{"formula": "La3SbI3", "sg": "I4132", "xc": "r2SCAN+rVV10", "density [g/cm3]": 5.75, "decomposition energy ΔEd (compound minus competing phases) [meV/atom]": 1, "cohesive energy [eV/atom]": 4.35, "density of states at the Fermi level [per eV per atom]": 0.58}
{"formula": "AlOF", "sg": "Pnma", "xc": "r²SCAN", "density [g/cm3]": 3.33, "decomposition energy ΔEd (compound minus competing phases) [meV/atom]": 35, "cohesive energy [eV/atom]": 5.96}
{"formula": "Mn₂Co₄GaGe", "sg": "R-3m", "xc": "r²SCAN", "density [g/cm3]": 8.85, "decomposition energy ΔEd (compound minus competing phases) [meV/atom]": -6, "cohesive energy [eV/atom]": 4.27, "density of states at the Fermi level [per eV per atom]": 0.44}
{"formula": "Hf₂Co₁₇", "sg": "R-3m", "xc": "r²SCAN", "density [g/cm3]": 9.94, "decomposition energy ΔEd (compound minus competing phases) [meV/atom]": 39, "cohesive energy [eV/atom]": 4.97, "density of states at the Fermi level [per eV per atom]": 0.70}
{"formula": "BiSc₆Te₄", "sg": "Cmcm", "xc": "r²SCAN", "density [g/cm3]": 5.72, "decomposition energy ΔEd (compound minus competing phases) [meV/atom]": 93, "cohesive energy [eV/atom]": 4.28, "density of states at the Fermi level [per eV per atom]": 0.51}
{"formula": "CrMoO₄", "sg": "Cmmm", "xc": "r²SCAN", "density [g/cm3]": 5.65, "decomposition energy ΔEd (compound minus competing phases) [meV/atom]": 17, "cohesive energy [eV/atom]": 5.66}
{"formula": "La₃Ni₂Ge₂", "sg": "Pbcm", "xc": "GGA-PBEsol", "density [g/cm3]": 7.64, "decomposition energy ΔEd (compound minus competing phases) [meV/atom]": 13, "density of states at the Fermi level [per eV per atom]": 0.84}
{"formula": "ZnMnFe₄O₈", "sg": "F-43m", "xc": "r2SCAN+U", "density [g/cm3]": 5.12, "decomposition energy ΔEd (compound minus competing phases) [meV/atom]": 0, "experiment": "Mn0.5Zn0.5Fe2O4 (alloy, spinel, Fd-3m): density 5240.5 kg/m³ (powder, nanostructure, X-ray density, nanocrystalline, nominal composition, secondary Fe2O3 phase present, X-ray diffraction)"}
{"formula": "InGaAl₂O₆", "sg": "C2/c", "xc": "r²SCAN", "density [g/cm3]": 4.79, "decomposition energy ΔEd (compound minus competing phases) [meV/atom]": 104, "cohesive energy [eV/atom]": 5.48}
{"formula": "FeIrO₄", "sg": "Cmmm", "xc": "r²SCAN", "density [g/cm3]": 8.24, "decomposition energy ΔEd (compound minus competing phases) [meV/atom]": 1, "cohesive energy [eV/atom]": 5.05, "density of states at the Fermi level [per eV per atom]": 0.15}
{"formula": "MnFe2Co", "sg": "Fm-3m", "xc": "r²SCAN", "density [g/cm3]": 7.76, "decomposition energy ΔEd (compound minus competing phases) [meV/atom]": 195, "cohesive energy [eV/atom]": 4.28, "density of states at the Fermi level [per eV per atom]": 0.93}
{"formula": "Co₂Al", "sg": "P4/mmm", "xc": "r²SCAN", "density [g/cm3]": 7.06, "decomposition energy ΔEd (compound minus competing phases) [meV/atom]": 40, "cohesive energy [eV/atom]": 4.67, "density of states at the Fermi level [per eV per atom]": 0.54}